Calculated properties

Sr<sub>2</sub>PtPd<sub>3</sub> (space group R-3m) / HISS / density of states within about 0.4 eV of the Fermi level 0.247 states/eV per atom
In<sub>5</sub>GaP<sub>6</sub> (space group C2), neutral In-on-P antisite defect (site 1 of 3), 36-atom supercell / HSE06 / calculated widest gap near the Fermi level 0.488 eV / calculated gap between filled and empty levels 0.274 eV